DFT results

Crystal; Space group; Method; Remark; Formation energy per atom [eV atom⁻¹]
Y₆Te₂S; C2/m; PET-MAD-S 1.6 (machine-learned potential); doubtful: the cell's symmetry or starting geometry may have kept it from a lower structure; -1.11